[HSE06] CuLiIBr (space group P3m1, #156): calculated smallest direct gap = 3.295 eV
[HSE06] Na₆PBi (space group R3̄m, #166), +3.6% (0001) biaxial strain: calculated smallest direct gap = 0.338 eV
[PBE] Zn₂SSe (space group P4̄m2, #115), -1.6% (001) biaxial strain: calculated smallest direct gap = 1.668 eV
[HSE06@PBE] SnGeS₂Se₂ (space group P2/m, #10): calculated smallest direct gap = 1.159 eV